Calculated properties

At the revPBE level, monoclinic yttrium orthotantalate (P2₁, monoclinic) ((001) plane strained biaxially by -2%) shows a hole mass (harmonic mean over directions) of 1.742 m_e.

According to PBEsol, trigonal InAl₂P₃ (P3m1, trigonal) ((0001) plane strained biaxially by -1.2%) has a hole mass (harmonic mean over directions) of 0.302 m_e, an energy relative to the unstrained cell of 3.367 meV/atom and a mean in-plane stress, positive in tension of -2.071 GPa.

At the r2SCAN+rVV10 level, 2H delafossite YCuO₂ (P = 6 GPa) (remark: doubtful) shows a hole mass (harmonic mean over directions) of 4.591 m_e.

At the PBE level, sinoite (disilicon dinitride oxide) ((001) plane strained biaxially by +1%) shows a hole mass (harmonic mean over directions) of 2.083 m_e, an energy relative to the unstrained cell of 2.577 meV/atom and a mean in-plane stress, positive in tension of 3.494 GPa.

According to LDA, bütschliite K₂CaC₂O₆ ((0001) plane strained biaxially by +1.5%) has a hole mass (harmonic mean over directions) of 2.101 m_e, an energy relative to the unstrained cell of 2.148 meV/atom and a mean in-plane stress, positive in tension of 2.072 GPa.

According to r2SCAN, a two-dimensional structure of Hf₂SnS₃Se₃ (isotropic in-plane strain of +1.5%) has a hole mass (harmonic mean over directions) of 0.275 m_e, an energy relative to the unstrained cell of 4.743 meV/atom and a mean in-plane stress, positive in tension of 1.297 N/m.

According to PBE+D3, MgZnAl4O8 (Cm) (remark: doubtful) has a hole mass (harmonic mean over directions) of 5.796 m_e.

At the GLLB-SC level, orthorhombic CdZn₂Te₃ (C222₁, orthorhombic) ((100) plane strained biaxially by +0.75%) shows a hole mass (harmonic mean over directions) of 0.203 m_e.